First-principles data

1. an adatom of Cs on free-standing monolayer 2H-WS2: dielectric-dependent range-separated hybrid r²SCAN (remark: a further charge may be stable) stable charge state at midgap Fermi level 1 e, highest thermodynamically stable charge state 1 e, most negative stable charge state 0.00 e